Calculated properties

Q: What does PBE+D3(BJ) give for tungsten(IV) sulfide (P63/mmc) (shear strain of +4.5% between the [11-20] and [0001] directions)?
A: The mean distance to the nearest neighbour is 2.405 Å, the shortest distance from S to its first shell of neighbours is 2.405 Å and the longest distance from S to its first shell of neighbours is 2.409 Å.

Q: What does PBEsol give for FePdB2 (I-4m2) (keeping the FeCoB2 lattice)?
A: The mean distance to the nearest neighbour is 1.900 Å and the mean distance from the Pd site to its 7 nearest neighbours is 2.212 Å.

Q: What does PBE+D3(BJ) give for Al4Te2SeS (P3m1) (keeping the Ga4Te2SeS lattice)?
A: The mean distance to the nearest neighbour is 2.521 Å and the mean distance from the Al site to its 4 nearest neighbours is 2.542 Å.

Q: What does PBE give for a sheet of copper dichloride (+1% equibiaxial in-plane strain)?
A: The mean distance to the nearest neighbour is 2.288 Å, the height between the outermost atoms is 2.718 Å, the shortest distance from Cu to its first shell of neighbours is 2.288 Å and the longest distance from Cu to its first shell of neighbours is 2.288 Å.

Q: What does PBEsol give for Co2FeIn (Fm-3m) (keeping the Co2FeAl lattice)?
A: The mean distance to the nearest neighbour is 2.443 Å and the mean distance from the In site to its 8 nearest neighbours is 2.443 Å.

Q: What does PBEsol give for SrBi3 (Pm-3m)?
A: The mean distance to the nearest neighbour is 3.526 Å, the lattice constant a is 4.987 Å and the mean distance from the Sr site to its 12 nearest neighbours is 3.526 Å.
When it is measured, a = 5.042 Å (L1_2).

Q: What does r2SCAN give for Pb6S5Se (C2/m) (+3% equibiaxial strain in (001), other strain components zero)?
A: The mean distance to the nearest neighbour is 3.029 Å, the shortest distance from Pb to its first shell of neighbours is 3.006 Å and the longest distance from Pb to its first shell of neighbours is 3.168 Å.

Task: estimate the PBEsol result for Ti7NbN8 (C2/m) (uniaxial strain ∥ [100]: +2%, transverse dimensions constant).
Answer: mean distance to the nearest neighbour 2.115 Å, shortest distance from N to its first shell of neighbours 2.096 Å and longest distance from N to its first shell of neighbours 2.178 Å

Q: What does rev-vdW-DF2 give for Pb2ZnF6 (Immm) (keeping the Sn2ZnF6 lattice)?
A: The mean distance to the nearest neighbour is 2.225 Å and the mean distance from the Pb site to its 6 nearest neighbours is 2.472 Å.

Q: What does r2SCAN give for Zr2Ti2NbN5 (C2/m) (-3% equibiaxial strain in (001), other strain components zero)?
A: The mean distance to the nearest neighbour is 2.120 Å, the shortest distance from Ti to its first shell of neighbours is 2.068 Å and the longest distance from Ti to its first shell of neighbours is 2.161 Å.

Task: estimate the PBE result for La2Y2N3F3 (Pm) (uniaxial strain ∥ [001]: +1.6%, transverse dimensions constant).
Answer: mean distance to the nearest neighbour 2.340 Å, shortest distance from F to its first shell of neighbours 2.303 Å and longest distance from F to its first shell of neighbours 3.140 Å

Task: estimate the PBEsol result for Sb4Te2Se (R-3m) (keeping the Bi4Te2Se lattice).
Answer: mean distance to the nearest neighbour 3.016 Å and mean distance from the Sb site to its first shell of neighbours 3.016 Å

Q: What does rev-vdW-DF2 give for HfTaSe4 (P-3m1) (shear strain of +3.6% between the [11-20] and [0001] directions)?
A: The mean distance to the nearest neighbour is 2.635 Å, the shortest distance from Ta to its first shell of neighbours is 2.624 Å and the longest distance from Ta to its first shell of neighbours is 2.630 Å.

Q: What does PBEsol give for MnFeCoSn (F-43m) (-2.25% uniaxial strain along [110], other dimensions held)?
A: The mean distance to the nearest neighbour is 2.504 Å, the shortest distance from Mn to its first shell of neighbours is 2.499 Å and the longest distance from Mn to its first shell of neighbours is 2.556 Å.

Q: What does PBEsol give for RhPt (R-3m) (+3.38% shear strain between [0001] and [11-20])?
A: The mean distance to the nearest neighbour is 2.682 Å, the shortest distance from Rh to its first shell of neighbours is 2.682 Å and the longest distance from Rh to its first shell of neighbours is 2.757 Å.

Task: estimate the PBEsol result for tetragonal potassium hydrogen fluoride (uniaxial strain ∥ [110]: +1.5%, transverse dimensions constant).
Answer: mean distance to the nearest neighbour 1.548 Å, shortest distance from H to its first shell of neighbours 1.148 Å and longest distance from H to its first shell of neighbours 1.149 Å

Task: estimate the PBEsol result for CdZnS2 (P63mc) (+2% equibiaxial strain in (10-10), other strain components zero).
Answer: mean distance to the nearest neighbour 2.402 Å, shortest distance from S to its first shell of neighbours 2.347 Å and longest distance from S to its first shell of neighbours 2.555 Å

Q: What does PBEsol give for Sn3Ge4Si3 (R3m) (shear strain of +5.4% between the [1-100] and [0001] directions)?
A: The mean distance to the nearest neighbour is 2.495 Å, the shortest distance from Si to its first shell of neighbours is 2.384 Å and the longest distance from Si to its first shell of neighbours is 2.596 Å.

Task: estimate the PBE result for Hf5NbC3N3 (P3m1) (+1% equibiaxial strain in (0001), other strain components zero).
Answer: mean distance to the nearest neighbour 2.289 Å, shortest distance from N to its first shell of neighbours 2.290 Å and longest distance from N to its first shell of neighbours 2.333 Å

Task: estimate the PBEsol result for Sr2TiNbO6 (P4/mmm) (+1.5% biaxial strain in the (001) plane, other dimensions held).
Answer: mean distance to the nearest neighbour 2.141 Å, shortest distance from O to its first shell of neighbours 1.968 Å and longest distance from O to its first shell of neighbours 2.011 Å

Q: What does PBE+D3(BJ) give for W4SeTe7 (Pm) (shear strain of +3.38% between the [001] and [010] directions)?
A: The mean distance to the nearest neighbour is 2.715 Å, the shortest distance from W to its first shell of neighbours is 2.628 Å and the longest distance from W to its first shell of neighbours is 2.879 Å.

Task: estimate the r2SCAN result for HfWO4 (P21) (+3.6% uniaxial strain along [100], other dimensions held).
Answer: mean distance to the nearest neighbour 2.077 Å, shortest distance from W to its first shell of neighbours 2.036 Å and longest distance from W to its first shell of neighbours 2.184 Å

Q: What does PBE+D3(BJ) give for NbWS4 (P-6m2) (+1.5% biaxial strain in the (0001) plane, other dimensions held)?
A: The mean distance to the nearest neighbour is 2.446 Å, the shortest distance from Nb to its first shell of neighbours is 2.459 Å and the longest distance from Nb to its first shell of neighbours is 2.459 Å.

Task: estimate the PBEsol result for Si2GeO6 (C222) (+1.6% equibiaxial strain in (001), other strain components zero).
Answer: mean distance to the nearest neighbour 1.642 Å, shortest distance from Ge to its first shell of neighbours 1.742 Å and longest distance from Ge to its first shell of neighbours 1.742 Å

Task: estimate the PBEsol result for HfTiC (R3m) (+1.5% biaxial strain in the (10-10) plane, other dimensions held).
Answer: mean distance to the nearest neighbour 2.163 Å, shortest distance from C to its first shell of neighbours 2.114 Å and longest distance from C to its first shell of neighbours 2.273 Å

Task: estimate the PBEsol result for Sn3S2Se (I4/mmm) (keeping the Pb3S2Se lattice).
Answer: mean distance to the nearest neighbour 2.918 Å and mean distance from the Sn site to its 6 nearest neighbours 2.986 Å

Task: estimate the PBE result for a sheet of WPI (-3% equibiaxial in-plane strain).
Answer: mean distance to the nearest neighbour 2.562 Å, height between the outermost atoms 3.557 Å, shortest distance from W to its first shell of neighbours 2.421 Å and longest distance from W to its first shell of neighbours 2.421 Å

Q: What does PBEsol give for GeSi3O8 (Pmmm) (+2.4% equibiaxial strain in (001), other strain components zero)?
A: The mean distance to the nearest neighbour is 1.820 Å, the shortest distance from O to its first shell of neighbours is 1.792 Å and the longest distance from O to its first shell of neighbours is 1.898 Å.

Task: estimate the r2SCAN result for YGa2AlN4 (I-4m2) (on the lattice of YSc2AlN4).
Answer: mean distance to the nearest neighbour 2.122 Å and mean distance from the Ga site to its 6 nearest neighbours 2.273 Å

Task: estimate the PBEsol result for trilithium arsenide (P63/mmc) (remark: doubtful).
Answer: mean distance to the nearest neighbour 2.545 Å

Q: What does PBE give for HfSi3O8 (P2/m) (keeping the GeSi3O8 lattice)?
A: The mean distance to the nearest neighbour is 1.780 Å and the mean distance from the Hf site to its 6 nearest neighbours is 2.001 Å.

Q: What does PBEsol give for Pb2TiRuO6 (Pmm2) (keeping the Ba2TiRuO6 lattice)?
A: The mean distance to the nearest neighbour is 2.058 Å and the mean distance from the Pb site to its 12 nearest neighbours is 2.826 Å.